Computed values

GaIn₂AgBa in I4mm was studied in r²SCAN, where its principal EFG component V_zz at the In site equals -8.54 ×10²¹ V/m², its EFG asymmetry (In) equals 0.25, its abs(C_Q) for In equals 159 MHz, its highest In NQR frequency equals 26.4 MHz, its principal EFG component V_zz at the Ga site equals -1.10 ×10²¹ V/m² and its EFG asymmetry (Ga) equals 0.00.

Within r²SCAN+rVV10, Eu₂Rb₂SbAs in P4mm is found to have a computed bandgap of 0.3 eV.